{"compound": "InAl3As4", "space_group": "P-43m", "system": "substitutional Ir on the In site, alloy with an ordered atomic arrangement", "method": "hybrid DFT (HSE06)", "minimum Ir–As interatomic distance in charge state -1 [Å]": 2.44, "distance of the Ir atom from the lattice site, charge -1 [Å]": 0.00, "minimum Ir–As interatomic distance in charge state -3 [Å]": 2.42, "distance of the Ir atom from the lattice site, charge -3 [Å]": 0.49}